Calculations on ZnCdMg4S6 [P2/m, No. 10] (at 2 GPa) with r2SCAN yield a volume per atom of 17.5 Å3/atom.
With SevenNet-l3i5 (machine-learned potential), we obtain for CdZn4S4Te [I4/m, No. 87] a volume per atom of 19.2 Å3/atom.
With HSE06, we obtain for Mn3Sn2Se2 [R-3m] (spins alternating (0001) planes) a maximum site-projected spin moment of 3.478 Bohr magnetons.
With HSE06, we obtain for Rb2Ge2PAs [P3m1, No. 156] a calculated Eg (direct) of 0.970 eV.
Calculations on GaHg2PtGd4 [Pmmm, No. 47] (-2.25% uniaxial strain along [010]) with SevenNet-l3i5 (machine-learned potential) yield a volume per atom of 24.9 Å3/atom.
Calculations on cubic CoLaO3 [Pm-3m, No. 221] with r2SCAN (remark: doubtful) yield a maximum site-projected spin moment of 1.548 Bohr magnetons.
With HSEsol, we obtain for Ti2TaSe6 [C2/m, No. 12] (-1.2% biaxial strain in the (001) plane) a density of states within about 0.2 eV of the Fermi energy of 0.295 states/eV per atom.
Calculations on PbMgP2 [I-42d, No. 122] (+1.6% uniaxial strain along [001]) with PBEsol yield a strong-absorption edge at α = 10 × 10⁴ cm⁻¹ of 1.273 eV, a spectral reflectance at 589 nm of 35.72 %, a RI at 589 nm of 3.273, an Im(ñ) at 589 nm of 1.453, a RI at 193 nm of 1.352 and an Im(ñ) at 193 nm of 2.341.
With mTASK, we obtain for Mo2W2Se3Te5 [Cm, No. 8] an electron effective mass m* of 0.60 m_e.
With rVV10, we obtain for C18H16N2O4 [P-1, No. 2] (at 3 GPa) a minimum optical phonon frequency ω_min at the Γ point (imaginary modes negative) of 75.38 1/cm.
With vdW-DF-C09, we obtain for Ru4Ti3Mg [R-3m, No. 166] (on the lattice of MgTi3Fe4) a density of states within about 0.2 eV of the Fermi energy of 0.667 states/eV per atom.
With optB86b-vdW, we obtain for a two-dimensional (2D) nanosheet of MoSnTe4 (remark: doubtful) a work function Φ of 4.56 eV.